DFT results

Crystal & Space group & System & Method & Remark & Result \\
\hline
S2 Se1 Zn3 & P63mc & pressurized to 2 GPa & DFT (PBEsol) & - & lattice constant a 3.814 Å; lattice constant c 18.82 Å; density 4.751 g/cm³; mean distance to the nearest neighbour 2.320 Å; shortest distance from S to its first shell of neighbours 2.297 Å; longest distance from S to its first shell of neighbours 2.323 Å \\
Al1 Bi1 Hf1 Pt2 Zr1 & I-4 & - & HSE06 hybrid DFT & - & theoretical band gap 1.23 eV \\
Cs2 F2 I4 Mn1 & I4/mmm & - & PBEsol+DMFT & - & largest lasting moment of a d shell in the paramagnet 3.416 μB; largest instantaneous moment of a d shell 3.588 μB \\
F5 O1 Ti2 & Imm2 & - & r2SCAN meta-GGA & - & reflectance at 589 nm 2.087 %; refractive index at 589 nm 1.247; extinction coefficient at 589 nm 0.213; refractive index at 193 nm 1.714 \\
Ag1 Al3 Ni4 & P4/mmm & - & PET-OMat-S (machine-learned potential) & - & lowest optical phonon at the zone centre (negative if imaginary) 118.4 cm⁻¹ \\
C6H12N2PdS4 & P-1 & - & r2SCAN+D3(BJ) & - & hole mass (harmonic mean over directions) 2.440 m_e \\
Fe1 Re3 & P63/mmc & - & DFT (PBEsol) & doubtful & largest spin moment on one atom 0.537 μB \\
S4 Sn1 Zr1 & P-4m2 & - & r2SCAN meta-GGA & - & mean electron mass 0.44 electron masses \\
V2Ni5Pd5 & Pmmm & - & r2SCAN meta-GGA & - & energy of formation -0.12 eV per atom \\
Pd6PbSb & C2/m & C2/m order & MACE-MPA-0 (machine-learned potential) & - & bulk modulus 137 GPa \\
Al1 Ge1 Sb1 & P-3m1 & - & HSE06 hybrid DFT & - & density of states within about 0.2 eV of the Fermi level 0.049 states/eV per atom \\
Cu1 In5 & P4/mmm & - & AM05 & - & theoretical band gap 0.00 eV \\
N1 O2 Y1 Zr1 & I212121 & pressurized to 4 GPa & r2SCAN meta-GGA & - & theoretical smallest direct gap 3.210 eV \\
Cu4Ag2PdIn3Sn2 & Pm & +2% uniaxial strain along [001] & r2SCAN meta-GGA & - & volume 19.5 Å³ per atom \\
Ag1 Mo1 Ru5 W1 & Amm2 & - & WC & - & theoretical band gap 0.00 eV \\
BaCdAsF & P4/nmm & +1.5% uniaxial strain along [001] & DFT (PBEsol) & without LO-TO splitting & top optical phonon 251 cm⁻¹ \\